DFT results

Q: What does r2SCAN give for cubic SrTiO₃ (Pm-3m) with H at 2.08% of the O positions and a dopant density of 1.0 × 10²¹ /cm³ (periodic dopants in the neutral charge state, lattice vectors of the r2SCAN-relaxed undoped host, spin-orbit effects omitted) (remark: not checked against measurements)?
A: The number of delocalised electrons contributed per dopant is 1.

Task: estimate the LAK on r2SCAN+rVV10 geometries result for 2H-MoSe₂:Cl (P63/mmc, [Cl] = 5.0×10²⁰ cm⁻³, 1.56% of Se sites) (bulk van der Waals crystal, ordered neutral dopants, lattice fixed at undoped-host r2SCAN+rVV10 values, 3m site, without spin-orbit coupling) (remark: not checked against measurements; another form is close in energy, and other methods may prefer it; one dopant per cell can't show mixed charge states).
Answer: number of delocalised electrons contributed per dopant 1

Task: estimate the LAK on r2SCAN geometries result for InSb:Se (F-43m, N_Se = 9.0×10²⁰ cm⁻³, 6.25% of Sb sites) (neutral dopants in a periodic supercell, lattice constants fixed at the undoped r2SCAN+rVV10 values, without SOC) (remark: not checked against measurements).
Answer: number of delocalised electrons contributed per dopant 1

Task: estimate the TASK on r2SCAN geometries result for InSb:S (F-43m, N_S = 9.0×10²⁰ cm⁻³, 6.25% of Sb sites) (neutral dopants in a periodic supercell, lattice constants fixed at the undoped r2SCAN+rVV10 values, without SOC) (remark: not checked against measurements).
Answer: number of delocalised electrons contributed per dopant 1